DFT results

With PBEsol, we obtain for a niobium substitutional on strontium (Nb<sub>Sr</sub>) (10-fold site) in palmierite-type Sr<sub>3</sub>V<sub>2</sub>O<sub>8</sub> (1 in 6) (remark: doubtful) a substitution energy of 5.75 eV.